Simulation summary

[DFT-PBEsol] amorphous SiO2 surface carrying 4.1 × 10¹⁴ OH/cm², band of the O-H stretch of hydrogen-bonded OH bonded to Si (one mode per cell) at the reacting site before the step O-H* + Si(nPr)(OMe)3 → O-Si(nPr)(OMe)2* + MeOH, 1.5 nm² cell (remark: not checked against measurements; one small patch, and a learned potential made the glass): out-of-plane IR intensity per cell = 12 km/mol
[r2SCAN+rVV10] H/Si(001)-(2×1) (fully covered apart from the reacting sites), band of the Si-H stretch of SiH2 bonded to C and Ge (2 modes per cell) at the reacting site after the step SiH3CH3(g) → SiH2CH3* + H* (at the two atoms of one dimer (bare Ge and bare Ge)), 2.4 nm² cell (remark: not checked against measurements; this method's intensities are noisy on Si and Ge, and weak ones by twofold or more; the product may have lower forms): out-of-plane IR intensity per cell = 33 km/mol